First-principles data

β-Si3N4(0001) covered with OH (6.0 nm⁻²) and NH (6.0 nm⁻²), band of the O-H stretch of hydrogen-bonded OH bonded to Si (one mode per cell) at the reacting site after the step O-H* + SiMe3(NMe2) → O-SiMe3* + HNMe2, 1.5 nm² cell | r²SCAN+rVV10 (remark: such values missed their lab check in r2SCAN+rVV10; the product may have lower forms) | harmonic wavenumber 3523 cm-1 | harmonic wavenumber with D in place of H 2564 cm-1
α-cristobalite SiO2(101) with 4.9 single silanols per nm², band of the umbrella of CH3 bonded to O (3 modes per cell) at the reacting site before the step O-Hf(OMe)3* + H2O → O-Hf(OH)(OMe)2* + MeOH (earlier: Hf(OMe)4 monomer binds at O-H and loses OMe as MeOH), 1.6 nm² cell | r²SCAN+rVV10 (remark: such values missed their lab check in r2SCAN+rVV10) | harmonic wavenumber (intensity-weighted mean) 1468 cm-1 | harmonic wavenumber with D in place of H 1099 cm-1
otherwise bare Si(001)-2×1, band of the bend of SiH bonded to two Si and Sn (the lower in wavenumber of 2 such; one mode per cell) at the reacting site before the step H* + H* → H2(g) (at the two atoms of one dimer (Si-H and Sn-H)), 2.4 nm² cell | rev-vdW-DF2 | harmonic wavenumber 542 cm-1
bare Mo(110), band of the C-O stretch of CO bonded to W (2 modes per cell) at the reacting site after the step W(CO)6 → W(CO)5* + CO*, 1.1 nm² cell | r²SCAN+rVV10 (remark: such values missed their lab check in r2SCAN+rVV10; the product may have lower forms) | harmonic wavenumber (intensity-weighted mean) 2093 cm-1
Ir(111) covered by a quarter monolayer of fcc-hollow O in a (2×2) structure, band of the scissor of CH2 bonded to two C (the lower in wavenumber of 2 such; one mode per cell) at the reacting site after the step Ru(EtCp)2 → C14H17Ru* + H* (Ru(EtCp)2 dissociates at a C-H bond of an ethyl's CH3), 1.0 nm² cell | GGA-PBEsol (remark: such values missed their lab check in r2SCAN+rVV10; the product may have lower forms) | harmonic wavenumber 1300 cm-1
HfO2 in Pca21, Zr on Hf's site next to interstitial H, charge +1, C1 symmetry, local vibrational mode: the 2nd highest of 3, a bend or wag of H across its bond to O | RPBE at r²SCAN's lattice | harmonic wavenumber 943 cm-1
Ru(0001), with a quarter layer of O in hcp hollows (2×2), band of the antisymmetric deformation of CH3 bonded to O (2 modes per cell) at the reacting site after the step MeOH → OMe* + H* (MeOH dissociates at a bond to H), 1.0 nm² cell | rev-vdW-DF2 (remark: such values missed their lab check in r2SCAN+rVV10; the product may have lower forms) | harmonic wavenumber (intensity-weighted mean) 1418 cm-1